Calculated properties

Compound; Symmetry; System; Method; Calculated bandgap energy [eV]
monoclinic InRbI₄O₁₂; C2; -0.5% isotropic strain within the (001) plane; AM05; 2.95
InGaPSb; P3m1; on the lattice of InGaAsSb; DFT-PBEsol; 0.00
Ag3PO4; P-43n; +0.8% uniaxial strain along [001]; DFT-r2SCAN; 0.56
CrPb; P21; -; PBEsol+DMFT; 0.00